Simulation summary

Crystal  System  Method  Remark  Result
the gas-phase protolysis TaH3Cp2 + CH3SH → TaH2(CH3S)Cp2 + H2  -  PBE0-D3(BJ)//ωB97X-D3(BJ)  the same calculation in ωB97M-V missed its lab check on activation energies  enthalpy of activation at 298 K (singlet pathway, from separated reactants) 111.7 kJ mol⁻¹
exchange reaction SiCl(CH3)3(g) + GeH4(g) → SiH(CH3)3(g) + GeH3Cl(g)  -  r²SCAN-D4//ωB97X-D3(BJ)  not checked against measurements  enthalpy of activation at 298 K (singlet pathway, from separated reactants) 202.2 kJ mol⁻¹
oxygen-transfer redox reaction Mo(CH2CHCHCH2)2(g) + N2O(g) → MoO(CH2CHCHCH2)2(g) + N2(g)  -  r²SCAN-D4//ωB97X-D3(BJ)  the same calculation in ωB97M-V missed its lab check on activation energies; a far lower saddle may exist  enthalpy of activation at 298 K (singlet pathway, from separated reactants) -52.1 kJ mol⁻¹
gas-phase oxidative-addition pathway from IrH(CO)3 + Si2H6 to IrH(SiH3)2(CO)3  -  CCSD(T)//ωB97X-D3(BJ)  the same calculation in ωB97M-V missed its lab check on activation energies; its basis overbinds saddles with such heavy atoms, so the barrier is probably too low  enthalpy of activation at 298 K (singlet pathway, from separated reactants) 17.8 kJ mol⁻¹
the gas-phase ligand exchange Ru(Me-amd)2(CO)2 + SiH2I2 → Ru(Me-amd)I(CO)2 + SiH2IN(C(CH3)(NCH3))(CH3)  Me-amd: N,N'-dimethylacetamidinate  PBE0-D3(BJ)//ωB97X-D3(BJ)  not checked against measurements  enthalpy of activation at 298 K (singlet pathway, from separated reactants) -13.0 kJ mol⁻¹
TaI5 + (CH3)3CNH2 → Ta((CH3)3CNH)I4 + HI (protonolysis, gas phase)  -  ωB97M-V//ωB97X-D3(BJ)  this method missed its lab check on activation energies  enthalpy of activation at 298 K (singlet pathway, from separated reactants) 34.1 kJ mol⁻¹
the gas-phase silylation BBr3 + SiH2Cl2 → BBr2SiHCl2 + HBr  -  PW6B95-D3(BJ)//ωB97X-D3(BJ)  not checked against measurements  enthalpy of activation at 298 K (singlet pathway, from separated reactants) 141.8 kJ mol⁻¹
the gas-phase abstraction Cu(acac)2 + O → Cu(CH3C(O)CHC(CH2)O)(acac) + OH  acac: acetylacetonate  PBE0-D3(BJ)//ωB97X-D3(BJ)  the same calculation in ωB97M-V missed its lab check on activation energies  ΔH‡ (298 K, doublet path, vs. separated reactants) 81.4 kJ mol⁻¹
GeH3I + HI → GeH2I2 + H2 (gas-phase protonolysis)  -  ωB97M-V//ωB97X-D3(BJ)  this method missed its lab check on activation energies  enthalpy of activation at 298 K (singlet pathway, from separated reactants) 153.5 kJ mol⁻¹
gas-phase metathesis of Ta(CH3)3Cl2 with SiH3N(CH3)2 to form Ta(N(CH3)2)(CH3)2Cl2 and SiH3CH3  -  r²SCAN-D4//ωB97X-D3(BJ)  not checked against measurements  enthalpy of activation at 298 K (singlet pathway, from separated reactants) 85.6 kJ mol⁻¹
gas-phase oxidative-addition pathway from IrCl(CO)3 + CH3OH to IrH(CH3O)Cl(CO)3  -  PW6B95-D3(BJ)//ωB97X-D3(BJ)  the same calculation in ωB97M-V missed its lab check on activation energies  enthalpy of activation at 298 K (singlet pathway, from separated reactants) 175.0 kJ mol⁻¹
gas-phase ligand exchange WH2Cp2 + AlI3 → WHCp2I + AlHI2  -  ωB97M-V//ωB97X-D3(BJ)  not checked against measurements; the saddle lies below the separated products  enthalpy of activation at 298 K (singlet pathway, from separated reactants) 30.5 kJ mol⁻¹
gas-phase oxidative-addition pathway from IrCl(CO)2 + CH3OH to IrH(CH3O)Cl(CO)2  -  PBE0-D3(BJ)//ωB97X-D3(BJ)  the same calculation in ωB97M-V missed its lab check on activation energies  enthalpy of activation at 298 K (singlet pathway, from separated reactants) 33.3 kJ mol⁻¹
the gas-phase protolysis Ta(N(CH3)2)5 + CH3OH → Ta(N(CH3)2)4(CH3O) + HN(CH3)2  -  PW6B95-D3(BJ)//ωB97X-D3(BJ)  the same calculation in ωB97M-V missed its lab check on activation energies  enthalpy of activation at 298 K (singlet pathway, from separated reactants) -20.6 kJ mol⁻¹
gas-phase Rh(Me-amd)(CO)2 + N2H4 → Rh(NH2NH)(CO)2 + HMe-amd  HMe-amd: N,N'-dimethylacetamidine, Me-amd: N,N'-dimethylacetamidinate  r²SCAN-D4//ωB97X-D3(BJ)  the same calculation in ωB97M-V missed its lab check on activation energies; the saddle lies below the separated products  enthalpy of activation at 298 K (singlet pathway, from separated reactants) -37.5 kJ mol⁻¹
Pt(CH2CHCH2)2 + CH3CH2OH → Pt(CH2CHCH2)(CH3CH2O) + CH3CHCH2 (gas-phase protonolysis)  -  PBE0-D3(BJ)//ωB97X-D3(BJ)  the same calculation in ωB97M-V missed its lab check on activation energies; the saddle lies below the separated products  enthalpy of activation at 298 K (singlet pathway, from separated reactants) 49.2 kJ mol⁻¹